Simulation summary

GdS (Fm-3m), (110) surface, 3.9 Å film by PBEsol (remark: not the ground state) → magnetic moment 3.67 μB per atom
FeCoSn2 (P6/mmm) by PBE → magnetic moment 0.46 μB per atom
NiPtCoRu(110) (P4mm), 7.4 Å film by PBEsol → magnetic moment 0.30 μB per atom
hexagonal close-packed Ni(0001), 10.0 Å film by PBE → magnetic moment 0.64 μB per atom
Bi2VMn (P-3m1) by PBE → magnetic moment 1.35 μB per atom
full-Heusler Mn2VSi(110), 7.9 Å film by PBE (remark: doubtful) → magnetic moment 0.46 μB per atom
D019 Co3Mo(0001), 6.1 Å film by PBE → magnetic moment 0.46 μB per atom
NiAs-type MnSb(10-10) (P63/mmc), 3.5 Å film by PBEsol → magnetic moment 1.77 μB per atom
D03 GaFe3(110), 4.0 Å film by r2SCAN → magnetic moment 2.06 μB per atom
Al2CoRu(110) (P4/mmm), 6.2 Å film by r2SCAN → magnetic moment 0.19 μB per atom
NiH, (001)-oriented film, about 7 Å thick, with Co for the outermost Ni by PBE → magnetic moment 0.39 μB per atom
NiCoMn2P2(010) (P21/m), 6.8 Å film by r2SCAN → magnetic moment 1.25 μB per atom
SnMn3, (0001)-oriented film, about 8 Å thick, with Ni for the outermost Mn by r2SCAN → magnetic moment 1.41 μB per atom
CoRuGeSi (P21) by PBEsol → magnetic moment 0.22 μB per atom
CrTaN2 (P3m1) by HSE06 → magnetic moment 0.42 μB per atom
CoMnEuAs2(100) (I-4m2), 3.9 Å film by PBEsol (remark: doubtful) → magnetic moment 1.81 μB per atom
Cu2Sb-type AlMnGe(001) (P4/nmm), 5.8 Å film by r2SCAN → magnetic moment 1.20 μB per atom
CePrH6 (P4/mmm) by PBE → magnetic moment 0.38 μB per atom
Ag2Cr3S6Te (P-62m) by r2SCAN → magnetic moment 0.17 μB per atom
CoPd2Ni (Pmmm), (110) surface, 4.3 Å film by r2SCAN → magnetic moment 0.87 μB per atom
CrGeTe2(10-10) (P-3m1), 14.4 Å film by PBE → magnetic moment 1.00 μB per atom
FeCo2Ni2Pd3 (Pm) by vdW-DF-cx → magnetic moment 1.08 μB per atom
MnCrTe2 (P4/mmm) by PBE → magnetic moment 2.14 μB per atom
NiCoFe2 (Pmmm) by LDA → magnetic moment 1.69 μB per atom
Mg3CuCl8 (P2/m) by LDA → magnetic moment 0.08 μB per atom
AlFe(110) (Pm-3m), 6.1 Å film by PBEsol → magnetic moment 0.83 μB per atom
MoIrO4 (P21/c) by TPSS → magnetic moment 0.17 μB per atom
Tl2VCS (P-6m2), (11-20) surface, 6.8 Å film by r2SCAN+rVV10 (remark: doubtful) → magnetic moment 0.20 μB per atom
CoIr(11-20) (R-3m), 5.2 Å film by PBE → magnetic moment 0.95 μB per atom
MnCoBa2O5 (P4/mmm) by PBE → magnetic moment 0.70 μB per atom
Cu3Ni2(110) (I4/mmm), 3.5 Å film by PBEsol → magnetic moment 0.19 μB per atom
CoMn2(001) (Fmmm), 12.0 Å film by PBEsol → magnetic moment 1.63 μB per atom